rev-vdW-DF2 run on RhCl2 on O-precovered Rh(111) (9.9 O/nm²), slab cell with a surface area of 1.01 nm² (remark: the layer rearranges into a higher form than its reference, and a lower one may exist; the search may have missed a lower arrangement of the layer) finished: net atoms-in-molecules (AIM) charge of the adsorbate = 0.03 e, work function change upon adsorption, ΔΦ = -0.37 eV, highest unscaled harmonic adsorbate frequency ω_max = 281 cm-1
rev-vdW-DF2 run on CH3N(C)CH2CNC_ads on cobalt (0001) finished: net atoms-in-molecules (AIM) charge of the adsorbate = -1.05 e, ΔΦ_ads at an area of 0.85 nm² per adsorbate = -1.06 eV, highest unscaled harmonic adsorbate frequency ω_max = 3032 cm-1
r2SCAN+rVV10 run on EtNH2 adsorbed on fluorinated monoclinic HfO2(-111), with 18.3 F per nm², coverage 0.76 per nm², intact (remark: the surface is metastable, as it has a lower form; a bond of the surface opens) finished: net QTAIM charge of the adsorbate = 0.16 e, vacuum level shift upon adsorption = -0.70 eV
rev-vdW-DF2 run on CHCNCH_ads on iridium (111) finished: net atoms-in-molecules (AIM) charge of the adsorbate = -0.39 e, ΔΦ_ads at an area of 1.03 nm² per adsorbate = -0.18 eV, highest unscaled harmonic adsorbate frequency ω_max = 3036 cm-1
rev-vdW-DF2 run on CH3C(C)C_ads on ruthenium (10-15) finished: net atoms-in-molecules (AIM) charge of the adsorbate = -0.85 e, ΔΦ_ads at an area of 1.35 nm² per adsorbate = -0.14 eV, highest unscaled harmonic adsorbate frequency ω_max = 3025 cm-1
r2SCAN+rVV10 run on SiH4 adsorbed on Ge(110), with one H on each top Ge atom, coverage 0.74 per nm², intact finished: net QTAIM charge of the adsorbate = -0.01 e, vacuum level shift upon adsorption = 0.00 eV
r2SCAN+rVV10 run on dicobalt hexacarbonyl tert-butylacetylene adsorbed on α-quartz SiO2(0001) with 9.7 geminal silanols per nm², associative (non-dissociative) adsorption at 0.70 nm⁻² finished: net QTAIM charge of the adsorbate = 0.00 e, vacuum level shift upon adsorption = 0.12 eV
r2SCAN+rVV10 run on atomic O adsorbed on fluorinated anatase TiO2(101), with 5.2 terminal F and 5.2 bridging F per nm², adsorbate density 0.86 nm^-2 finished: net QTAIM charge of the adsorbate = -0.57 e, vacuum level shift upon adsorption = -0.03 eV, magnitude of the net Hirshfeld spin moment on the adsorbate = 0.00 μ_B
rev-vdW-DF2 run on SiCl2 on Si-precovered Mo(110) (14.3 Si/nm²), slab cell with a surface area of 1.12 nm² (remark: the surface itself rearranges; the layer rearranges into a higher form than its reference, and a lower one may exist) finished: net atoms-in-molecules (AIM) charge of the adsorbate = -0.24 e, work function change upon adsorption, ΔΦ = 0.07 eV, highest unscaled harmonic adsorbate frequency ω_max = 498 cm-1
rev-vdW-DF2 run on CH2CN(ads) on (Ni,Si)-terminated NiSi(111) (Si precoverage = 13.0 atoms/nm²), slab cell with a surface area of 1.16 nm² finished: net atoms-in-molecules (AIM) charge of the adsorbate = -2.13 e, work function change upon adsorption, ΔΦ = -0.18 eV, highest unscaled harmonic adsorbate frequency ω_max = 3121 cm-1
rev-vdW-DF2 run on CHCC on the Mo/Si-terminated (110) surface of tetragonal MoSi2 finished: net atoms-in-molecules (AIM) charge of the adsorbate = -1.79 e, ΔΦ_ads at an area of 1.25 nm² per adsorbate = -0.08 eV, highest unscaled harmonic adsorbate frequency ω_max = 3227 cm-1
rev-vdW-DF2 run on Al(dmap)I adsorbed on Al/Ni-terminated NiAl(110), dmap: 1-dimethylamino-2-propoxide finished: net atoms-in-molecules (AIM) charge of the adsorbate = 0.27 e, ΔΦ_ads at an area of 0.94 nm² per adsorbate = -1.55 eV, highest unscaled harmonic adsorbate frequency ω_max = 3051 cm-1
r2SCAN+rVV10 run on WOCl4 adsorbed on Si(100)-(2×1), with one Cl on each dimer atom, coverage 0.85 per nm², intact finished: net QTAIM charge of the adsorbate = -0.01 e, vacuum level shift upon adsorption = 0.34 eV
r2SCAN+rVV10 run on butane adsorbed on bare Cu(111), associative (non-dissociative) adsorption at 1.14 nm⁻² finished: net QTAIM charge of the adsorbate = -0.05 e, adsorption-induced work function change = -0.52 eV
r2SCAN+rVV10 run on CO2 adsorbed on the amorphous Al2O3 surface carrying 7.2 OH per square nanometre, associative (non-dissociative) adsorption at 0.90 nm⁻² (remark: one small patch, and a learned potential made the glass; the surface is metastable, as it has a lower form; at best metastable, as a reacted form is lower in r2SCAN+rVV10) finished: net QTAIM charge of the adsorbate = -0.03 e, vacuum level shift upon adsorption = 0.06 eV
r2SCAN+rVV10 run on MoCl5 on NH2/NH-covered amorphous Si3N4 (4.3 and 4.3 per nm², respectively), associative (non-dissociative) adsorption at 0.86 nm⁻² (remark: one small patch, and a learned potential made the glass; the surface is metastable, as it has a lower form) finished: net QTAIM charge of the adsorbate = -0.34 e, vacuum level shift upon adsorption = 1.48 eV, magnitude of the net Hirshfeld spin moment on the adsorbate = 1.04 μ_B